Simulation summary

AlN (F-43m), -2% biaxial strain in the (111) plane by vdW-DF-C09 => theoretical band gap 3.2 eV; vs lab value: unstrained AlN (zincblende, F-43m): band gap = 5.4 eV (0 K)